Computed values

Formula; Symmetry; Case; Functional; Remark; Result
RbCrI3; C2/c; (110) facet, RbI-terminated, with Rb beneath, from the bulk band edges; r²SCAN+U+rVV10; -; electron affinity 3.6 eV
SrCaO2; I41/amd; La on Sr's site; HSE06; further charges may be stable; "transition level above valence band (+1/0) 5.00 eV; transition level below conduction band (+1/0) 0.02 eV"